zinc-blende ZnSe (space group F-43m), In on Zn's site next to a vacancy of Zn, charge -1; r²SCAN (remark: such values missed their lab check, which had only other elements); initial-state shift in Se 3d core-electron binding energy (ΔCEBE) from its perfect-crystal value, for a single atom 4.4 Å from the defect center 0.12 eV; initial-state Zn 2p core-level binding-energy shift relative to the perfect crystal, averaged over 4 atoms 5.2 Å from the defect center -0.55 eV; initial-state shift in Zn 2p core-electron binding energy (ΔCEBE) from its perfect-crystal value, for a single atom 5.9 Å from the defect center -0.56 eV